Computed values

orthorhombic Al3V13 (Amm2, orthorhombic) / r2SCAN / elastic shear modulus: 74.4 GPa / tensile modulus: 190 GPa / ν: 0.28 / ρ: 5.50 g/cc / bulk modulus (K): 143 GPa / universal anisotropy factor AU: 0.25